HgCd4SSe4 in Imm2, (100) face, film thickness 4.3 Å
functional: r²SCAN
ionization energy: 5.93 eV

Mg2Cd3S3Se2 in R3m, (11-20) surface, 6.2 Å film
functional: r²SCAN
electron affinity: 3.61 eV

AlPt2MgCa in I-4m2, (100) face, film thickness 8.2 Å
functional: r2SCAN+D3(BJ)
remark: doubtful: it includes the strain energy of another functional's geometry
surface energy: 1.38 J/m2

SiWO5 in C2/c, In substituting for Si, 1 in 4
functional: RS-DDH
net spin moment of the cell: 1 μB
largest spin moment on one atom: 0.166 μB